With LAK, we obtain for tetragonal Al1 Ga4 Sb5 (I$\bar{4}$) an orientationally averaged effective hole mass (harmonic average) of 0.115 m₀.
Calculations on trigonal Nb2 O9 Pb3 Sr1 (P$\bar{3}$m1) with PBEsol (remark: doubtful) yield an orientationally averaged effective hole mass (harmonic average) of 0.611 m₀.
With SCAN, we obtain for orthorhombic Nb1 O5 Ta1 (Pmn2$_{1}$) an orientationally averaged effective hole mass (harmonic average) of 2.200 m₀.
Calculations on orthorhombic Ge2 Hf1 O8 Zr1 (C222) with r2SCAN (remark: doubtful) yield an orientationally averaged effective hole mass (harmonic average) of 4.619 m₀.
With LDA, we obtain for Sr2TiMnO6 (Fm-3m) (-2.4% biaxial strain in the (001) plane) (remark: doubtful) an orientationally averaged effective hole mass (harmonic average) of 4.180 m₀ and a total energy per atom referenced to zero strain of 17.38 meV per atom.
With r2SCAN, we obtain for hexagonal Ba3 O9 Sr1 Ta2 (P6$_{3}$/mmc) (-2.4% (10$\bar{1}$0) biaxial strain, out-of-plane dimension fixed) an orientationally averaged effective hole mass (harmonic average) of 2.739 m₀.
With r2SCAN+D3(BJ), we obtain for trigonal Ga6 In2 S3 Se5 (P3m1) (+1.6% axial strain in the [11$\bar{2}$0] direction) an orientationally averaged effective hole mass (harmonic average) of 0.310 m₀.
With PBE, we obtain for trigonal S1 Se1 Te1 Zn3 (P3m1) (biaxially strained by +1.5% in the (0001) plane) an orientationally averaged effective hole mass (harmonic average) of 0.209 m₀, a total energy per atom referenced to zero strain of 3.280 meV per atom and a mean in-plane normal stress in the tension-positive convention of 1.554 GPa.
Calculations on hexagonal Be1 P2 S1 Sc2 (P$\bar{6}$m2) (under an applied pressure of 1.5 GPa) with r2SCAN yield an orientationally averaged effective hole mass (harmonic average) of 0.414 m₀.
Calculations on tetragonal F4 In2 Mn1 (I4/mmm) with PBEsol yield an orientationally averaged effective hole mass (harmonic average) of 1.147 m₀ and a largest atomic spin magnetic moment of 4.521 μ_B.
With optB86b-vdW, we obtain for monoclinic Al3 O6 Sc1 (Cm) an orientationally averaged effective hole mass (harmonic average) of 2.301 m₀.
With PBE, we obtain for a sheet of ZrSnS4 (-0.5% biaxial strain in its plane) (remark: doubtful: the gap is so narrow that the bands may be inverted) an orientationally averaged effective hole mass (harmonic average) of 0.335 m₀.